DFT results

SiH2I2 + bare wurtzite ZnO(10-10) system, not dissociated, surface concentration 0.75E14 cm-2 by rev-vdW-DF2//r²SCAN+rVV10 (remark: not checked against measurements; at best metastable, as a reacted form is lower in r2SCAN+rVV10) -> adsorption energy, defined as E(adsorbate/surface) − E(surface) − E(free adsorbate) -0.93 eV
Ru(dmbd)(CO)3 adsorbed on Ru(0001) precovered with 3.8 CO per nm², 1.59 nm² cell, dmbd: 2,3-dimethylbutadiene by optB88-vdW//rev-vdW-DF2 (remark: the same calculation in rev-vdW-DF2 missed its lab check on clean surfaces; a ligand is bound by another atom than usual; an adsorbed state may be short-lived) -> energy of adsorption (negative = exothermic) -3.62 eV